With r2SCAN, we obtain for W2AlNi (space group Pmm2) (on the lattice of W2IrNi) a density of states within about 0.2 eV of the Fermi energy of 0.842 states/eV per atom, a mean magnitude of the group velocity on the Fermi surface of 2.730 10⁵ m/s, an unscreened plasma energy averaged over polarisation directions of 4.222 eV and a direction-averaged ρλ of 9.702 10⁻¹⁶ Ω m².
Calculations on Co2VSi3 (cobalt vanadium silicide) (space group P-4m2, No. 115) with r2SCAN yield a density of states within about 0.2 eV of the Fermi energy of 0.442 states/eV per atom.
Calculations on the Ru-Ag-Cu compound Ru2AgCu5 (space group P4/mmm, No. 123) with LDA yield a density of states within about 0.2 eV of the Fermi energy of 0.579 states/eV per atom.
Calculations on Z-phase TaCrN (space group P4/nmm) (+1.5% biaxial strain in the (001) plane) with AM05 yield a density of states within about 0.2 eV of the Fermi energy of 0.386 states/eV per atom, an energy difference ΔE with respect to the unstrained lattice of 11.52 meV/atom and an average of the two in-plane principal stresses (tension taken as positive) of 11.00 GPa.